Computed values

Calculations on Rh2PdGa2 (P4/mbm) with DFT-r2SCAN yield a nearest neighbours (Rh–Ga) of 2.48 Å and a nearest neighbours (Pd–Ga) of 2.68 Å. With r2SCAN+U, we obtain for magnesium iron chromium oxide (Mg₁₄FeCrO₁₆) (No. 47) a nearest neighbours (Mg–O) of 2.01 Å, a nearest neighbours (Cr–O) of 2.05 Å and a nearest neighbours (Fe–O) of 2.10 Å. Calculations on silver gold bromide (AgAuBr₄) (No. 15) with r2SCAN+rVV10 yield a nearest neighbours (Au–Br) of 2.46 Å and a nearest neighbours (Ag–Br) of 2.70 Å. With DFT-r2SCAN, we obtain for PuFeGeH₂ (No. 63) a nearest neighbours (Fe–H) of 1.80 Å, a nearest neighbours (Pu–H) of 2.27 Å and a nearest neighbours (Fe–Ge) of 2.54 Å. Calculations on lithium strontium osmium oxide (LiSr₃OsO₆) (No. 167) with DFT-r2SCAN yield a nearest neighbours (Os–O) of 1.97 Å, a nearest neighbours (Li–O) of 2.26 Å and a nearest neighbours (Sr–O) of 2.48 Å. Calculations on the Pt-Ag-Au-Zn compound PtAgAuZn (No. 99) with DFT-r2SCAN yield a nearest neighbours (Pt–Zn) of 2.59 Å, a nearest neighbours (Au–Zn) of 2.76 Å and a nearest neighbours (Pt–Ag) of 2.88 Å. With DFT-r2SCAN, we obtain for actinium aluminum neptunium oxide (AcAlNpO₆) (No. 149) a nearest neighbours (Al–O) of 1.93 Å, a nearest neighbours (Np–O) of 2.06 Å and a nearest neighbours (Ac–O) of 2.54 Å. Calculations on AgBrF₃ (No. 1) with r2SCAN+rVV10 yield a nearest neighbours (Br–F) of 1.83 Å and a nearest neighbours (Ag–F) of 2.06 Å. With DFT-r2SCAN, we obtain for Zr10Ga6C (P-31m) a nearest neighbours (Zr–C) of 2.34 Å, a nearest neighbours (Zr–Ga) of 2.80 Å and a nearest neighbours (Zr–Zr) of 2.87 Å. Calculations on the Ba-Pd-Sn compound BaPdSn₄ (No. 63) with DFT-r2SCAN yield a nearest neighbours (Pd–Sn) of 2.67 Å, a nearest neighbours (Sn–Sn) of 3.02 Å and a nearest neighbours (Ba–Sn) of 3.46 Å. With r2SCAN+rVV10, we obtain for KSbCl₄ (No. 15) a nearest neighbours (Sb–Cl) of 2.40 Å and a nearest neighbours (K–Cl) of 3.17 Å. With DFT-r2SCAN, we obtain for potassium lithium iron hydride (K₂LiFeH₆) (No. 164) a nearest neighbours (Fe–H) of 1.61 Å, a nearest neighbours (Li–H) of 1.93 Å and a nearest neighbours (K–H) of 2.82 Å.